Computed values

When a Ga atom (bonded to 4 O; 3.90 Å from the defect) at an O vacancy (charge 0; the missing O was bonded to 2 In and 1 Ga; nearest metals In at 1.7 Å, In at 1.8 Å, Ga at 2.4 Å, Ga at 3.5 Å and In at 3.7 Å) in a-InGaZnO4 (cooling rate 270 K/ps) is calculated with r2SCAN (remark: not checked against measurements; a learned potential made the glass; includes a lasting rearrangement of the glass; with the core hole its sign may differ), the initial-state chemical shift of the Ga 1s binding energy from its mean in the defect-free film is 0.36 eV and the Ga 1s BE shift (initial state only, same atom, defective minus pristine) is 0.44 eV.
We ran r2SCAN on a Ga atom (bonded to 4 O; 3.05 Å from the defect) at an O vacancy (charge 0; the missing O was bonded to 1 In and 3 Ga; nearest metals In at 1.5 Å, Ga at 1.6 Å, Ga at 2.7 Å, Ga at 2.7 Å and Ga at 3.1 Å) in amorphous In-Ga-O with In:Ga = 1:1 (remark: not checked against measurements; a learned potential made the glass; includes a lasting rearrangement of the glass; with the core hole its sign may differ) and found that its initial-state chemical shift of the Ga 1s binding energy from its mean in the defect-free film is 0.14 eV and its Ga 1s BE shift (initial state only, same atom, defective minus pristine) is -0.03 eV.
When a Ga atom (bonded to 4 O; 3.91 Å from the defect) at an O vacancy (charge +2; the missing O was bonded to 2 In and 2 Zn; nearest metals In at 2.0 Å, In at 2.2 Å, Zn at 2.7 Å, Zn at 3.2 Å and Zn at 3.7 Å) in amorphous mixed oxide of indium, gallium and zinc in the atomic proportions 1:3:2 is calculated with r2SCAN (remark: not checked against measurements; a learned potential made the glass; without the cell's charged background, about 0.2 eV higher per unit of positive charge; with the core hole its sign may differ), the initial-state chemical shift of the Ga 1s binding energy from its mean in the defect-free film is -0.20 eV and the Ga 1s BE shift (initial state only, same atom, defective minus pristine) is -0.09 eV.
When a Ga atom (bonded to 5 O; 3.89 Å from the defect) at interstitial H (charge -1; as H on metal; nearest metals Ga at 1.6 Å, Zn at 1.9 Å, Ga at 2.5 Å, Zn at 3.2 Å and Zn at 3.5 Å) in amorphous mixed oxide of indium, gallium and zinc in the atomic proportions 1:3:6 is calculated with r2SCAN (remark: not checked against measurements; a learned potential made the glass; usually not the lowest form at this charge; without the cell's charged background, about 0.2 eV higher per unit of positive charge; with the core hole its sign may differ), the initial-state chemical shift of the Ga 1s binding energy from its mean in the defect-free film is 0.02 eV and the Ga 1s BE shift (initial state only, same atom, defective minus pristine) is -0.04 eV.
We ran r2SCAN on a Ga atom (neighbours O at 1.81, 1.84 and 1.85 Å; H at 1.66 Å; nearest metal Zn at 2.98 Å; 1.66 Å from the defect) at an O vacancy holding one H (charge +1; as H on metal; the missing O was bonded to 1 Ga and 2 Zn; nearest metals Ga at 1.8 Å, Zn at 2.0 Å, Zn at 2.5 Å, Zn at 3.5 Å and Zn at 3.7 Å) in amorphous In-Ga-Zn oxide (In:Ga:Zn = 1:1:2) (remark: not checked against measurements; a learned potential made the glass; without the cell's charged background, about 0.2 eV higher per unit of positive charge; with the core hole its sign may differ) and found that its initial-state chemical shift of the Ga 1s binding energy from its mean in the defect-free film is 0.60 eV and its Ga 1s BE shift (initial state only, same atom, defective minus pristine) is 0.72 eV.
We ran r2SCAN on a Ga atom (bonded to 4 O; 3.94 Å from the defect) at an O vacancy holding one H (charge -1; as H on metal; the missing O was bonded to 3 Ga; nearest metals Ga at 1.5 Å, Ga at 1.7 Å, Ga at 1.9 Å, Ga at 3.3 Å and Ga at 3.5 Å) in amorphous Ga-Zn-O with Ga:Zn = 5:1 (remark: not checked against measurements; a learned potential made the glass; metals trap two of the electrons, and in HSE06 such forms are almost never as stable as charge +1; without the cell's charged background, about 0.2 eV higher per unit of positive charge; with the core hole its sign may differ) and found that its initial-state chemical shift of the Ga 1s binding energy from its mean in the defect-free film is -0.53 eV and its Ga 1s BE shift (initial state only, same atom, defective minus pristine) is 0.08 eV.
We ran r2SCAN on a Ga atom (neighbours O at 1.87, 1.88, 1.92, 1.94 and 2.22 Å; nearest metal Ga at 2.81 Å; 2.31 Å from the defect) at an O vacancy (charge +2; the missing O was bonded to 3 Ga; nearest metals Ga at 2.2 Å, Ga at 2.3 Å, Ga at 2.7 Å, Ga at 3.3 Å and Ga at 3.8 Å) in non-crystalline Ga2O3 (remark: not checked against measurements; a learned potential made the glass; without the cell's charged background, about 0.2 eV higher per unit of positive charge; with the core hole its sign may differ) and found that its initial-state chemical shift of the Ga 1s binding energy from its mean in the defect-free film is 0.58 eV and its Ga 1s BE shift (initial state only, same atom, defective minus pristine) is 0.67 eV.
When a Ga atom (bonded to 4 O; 2.35 Å from the defect) at interstitial H (charge +1; as a hydroxyl; nearest metals Ga at 2.3 Å, In at 2.4 Å, Ga at 2.5 Å, Ga at 2.8 Å and In at 3.0 Å) in amorphous mixed oxide of indium, gallium and zinc in the atomic proportions 2:1:1 is calculated with r2SCAN (remark: not checked against measurements; a learned potential made the glass; without the cell's charged background, about 0.2 eV higher per unit of positive charge; with the core hole its sign may differ), the initial-state chemical shift of the Ga 1s binding energy from its mean in the defect-free film is 0.21 eV and the Ga 1s BE shift (initial state only, same atom, defective minus pristine) is 0.35 eV.